Calculated properties

transition-state theory on HSE06-D3(BJ)//r²SCAN+rVV10 predicts that the reaction [C6H4N3]* + HfCp(NMe2)3 → NMe2* + [C6H4N3]Hf(C5H5)(NMe2)2 (HfCp(NMe2)3 = (cyclopentadienyl)tris(dimethylamido)hafnium) at a full inhibitor layer of benzotriazole (bound by benzotriazole + OH* → C6H4N3* + H2O; 2.1 per nm²) on OH-terminated amorphous SiO<sub>2</sub> (4.1 OH nm⁻²) (1.45 nm² supercell, gas pressure 10 Pa) (remark: not checked against measurements; an unconfirmed saddle; one patch of a glass that a learned potential made; the slab has a lower form; with estimated vibrations) has a base-10 logarithm of the unimolecular rate constant from the adsorbed state in s⁻¹ at 250 °C of -2.7.
transition-state theory on rev-vdW-DF2//r²SCAN+rVV10 predicts that the reaction Ru(tmm)(CO)3 → Ru(tmm)(CO)2* + CO (Ru(tmm)(CO)3 = tricarbonyl(trimethylenemethane)ruthenium) at a full inhibitor layer of acetic acid (bound by AcOH + NH2* → C2H3O2* + NH3; 4.3 per nm²) on a-Si<sub>3</sub>N<sub>4</sub> with 4.3 NH<sub>2</sub>/nm² and 4.3 NH/nm² (1.16 nm² supercell, gas pressure 10 Pa) (remark: not checked against measurements; a spectator ligand has slipped on or left its metal; from a constrained structure, not a true saddle; its edge-sharing tetrahedra may be unusually reactive; one patch of a glass that a learned potential made; the constraint may raise the top; the slab has a lower form; the true top may be higher; with estimated vibrations) has a base-10 logarithm of the unimolecular rate constant from the adsorbed state in s⁻¹ at 250 °C of -10.4.
transition-state theory on HSE06-D3(BJ)//r²SCAN+rVV10 gives the reaction O-H* + Hf(MeCp)2Me(OMe) → O-Hf(MeCp)2(OMe)* + CH4 (Hf(MeCp)2Me(OMe) = methoxo(methyl)bis(methylcyclopentadienyl)hafnium) at a full inhibitor layer of bis(dimethylamino)dimethylsilane (bound by SiMe2(NMe2)2 + H* → SiC4H12N* + C2H7N; 1.7 per nm²), less one molecule per cell, on amorphous HfO2 with 6.7 OH per nm² (1.19 nm² cell, gas at 10 Pa) (remark: not checked against measurements; a spectator ligand has slipped on or left its metal; one patch of a glass that a learned potential made; with estimated vibrations) a base-10 logarithm of the unimolecular rate constant from the adsorbed state in s⁻¹ at 250 °C of -5.6.
transition-state theory on rev-vdW-DF2//r²SCAN+rVV10 predicts that the reaction [C2H5O]* + Ru(EtCp)2 → EtCp* + [C2H5O]Ru(EtCp) (Ru(EtCp)2 = bis(ethylcyclopentadienyl)ruthenium) at a full inhibitor layer of ethanol (bound by EtOH → C2H5O* + ½ H2; 5.7 per nm²) on bare (0001) face of ruthenium (1.57 nm² supercell, gas pressure 10 Pa) (remark: not checked against measurements; from a constrained structure, not a true saddle; the top may be a constrained point on the way into the layer; with estimated vibrations) has a base-10 logarithm of the unimolecular rate constant from the adsorbed state in s⁻¹ at 250 °C of -14.5.
transition-state theory on rev-vdW-DF2//r²SCAN+rVV10 gives the reaction SiH4 → SiH3* + H* on amorphous Al2O3 with 7.2 OH per nm² (1.11 nm² cell, gas at 10 Pa) (remark: this method missed its lab check on sticking probabilities; includes a surface proton's move; one patch of a glass that a learned potential made; the slab has a lower form; with estimated vibrations) a base-10 logarithm of the unimolecular rate constant from the adsorbed state in s⁻¹ at 250 °C of 1.5.
transition-state theory on rev-vdW-DF2//r²SCAN+rVV10 gives the reaction Mo(PhEt)2 → C16H19Mo* + H* (by C-H scission; Mo(PhEt)2 = bis(ethylbenzene)molybdenum) at a full inhibitor layer of butylphosphonic acid (bound by BuPO3H2 → PC4H10O3* + ½ H2; 5.4 per nm²) on bare (110) face of tungsten (1.48 nm² supercell, gas pressure 10 Pa) (remark: not checked against measurements; from a constrained structure, not a true saddle; with estimated vibrations) a base-10 logarithm of the unimolecular rate constant from the adsorbed state in s⁻¹ at 250 °C of -56.4.
transition-state theory on rev-vdW-DF2//r²SCAN+rVV10 gives the reaction Si-H* + Hf(MeCp)2Me(OMe) → Si-Me* + HfH(MeCp)2(OMe) (Hf(MeCp)2Me(OMe) = methoxo(methyl)bis(methylcyclopentadienyl)hafnium) on Si(100)-(2×1), with one H on each dimer atom (1.18 nm² cell, gas at 10 Pa) (remark: this method missed its lab check on sticking probabilities; with estimated vibrations) a base-10 logarithm of the unimolecular rate constant from the adsorbed state in s⁻¹ at 250 °C of -1.5.
transition-state theory on rev-vdW-DF2//r²SCAN+rVV10 predicts that the reaction [C2H5O]* + Ru(EtCp)2 → EtCp* + [C2H5O]Ru(EtCp) (Ru(EtCp)2 = bis(ethylcyclopentadienyl)ruthenium) at a full inhibitor layer of ethanol (bound by EtOH → C2H5O* + ½ H2; 4.7 per nm²), less one molecule per cell, on bare (111) face of copper (1.48 nm² supercell, gas pressure 10 Pa) (remark: not checked against measurements; a lower path may exist; an inhibitor lifts off the surface, over an unknown barrier; from a constrained structure, not a true saddle; with estimated vibrations) has a base-10 logarithm of the unimolecular rate constant from the adsorbed state in s⁻¹ at 250 °C of -10.0.